First-principles data

SiO2(101) (α-cristobalite, 4.9 single silanols/nm²), band of the O-H stretch of hydrogen-bonded OH bonded to Si (the lower in wavenumber of 2 such; one mode per cell) at the reacting site after the step Hf-O-H* + AlMe3 → Hf-O-AlMe2* + CH4 (earlier: HfCl4 binds at O-H and loses Cl as HCl, then H2O replaces the grafted group's Cl with OH, releasing HCl (three times)), A_cell = 1.6 nm²
functional: GGA-PBEsol
remark: such values missed their lab check in r2SCAN+rVV10; the product may have lower forms
harmonic frequency ω: 2463 cm^-1

otherwise hydrogen-passivated Si0.5Ge0.5(001)-2×1 surface, band of the rock of GeH3 bonded to Si (mixed with the motion of the slab's own bonds; 4 modes per cell) at the reacting site after the step Ge2H6(g) → GeH3* + GeH3* (at the two atoms of one dimer (bare Si and bare Si)), A_cell = 2.5 nm²
functional: GGA-PBEsol
remark: the product may have lower forms
harmonic freq. (intensity-weighted avg.): 450 cm^-1